{"formula": "vacuum-separated ZrO₂ (011) slab containing 8 cation planes and constructed from the non-centrosymmetric orthorhombic structure (space group Pca2_1)", "case": "polar axis c, at -1.5% biaxial strain, bare", "xc": "r2SCAN+rVV10", "remark": "not checked against measurements; it may have no barrier to the lower form; only metastable", "mean bond length in cation plane 7 from the P+ surface [angstrom]": 2.127, "mean bond length in cation plane 8 from the P+ surface [angstrom]": 2.086}
{"formula": "free-standing wz-GaN(0001) (bulk space group P6_3mc, thickness of 7 cation layers)", "case": "2×2 cell, with 3 × (OH⁻ added on the positive face and H⁺ added on the negative face) per 35 Å² cell", "xc": "r2SCAN+rVV10", "remark": "not checked against measurements", "mean bond length in cation plane 7 from the P+ surface [angstrom]": 1.937}
{"formula": "slab model of the monoclinic Hf₀.₅Zr₀.₅O₂ (110) surface (P21/c, free-standing, 8 cation layers)", "case": "Hf and Zr in alternate planes, with 3 HCl taken up on each face per 38 Å² cell", "xc": "r2SCAN+rVV10", "remark": "not checked against measurements; sensitive to the arrangement of H", "layer-averaged bond length for cation layer 7 (layer 1 at the face with the higher vacuum level) [angstrom]": 2.158, "layer-averaged bond length for cation layer 8 (layer 1 at the face with the higher vacuum level) [angstrom]": 2.209}